| crystal | system | theory | remark | reverse activation energy from the adsorbed products [eV] |
|---|---|---|---|---|
| GaN(0001), with NH2 on three in four of the top Ga atoms and NH3 on the rest | etch step *Ga + *NH2 + HI(g) → *Ga-I + NH3(g) (HI turning NH2 into NH3), 1.05 nm² cell | r2SCAN+rVV10 | not checked against measurements; a higher saddle may lie on the way; the polar slab has an unscreened field; the saddle covers only a later part of the step; the saddle covers only part of the step; the saddle may be that of another motion | 0.78 |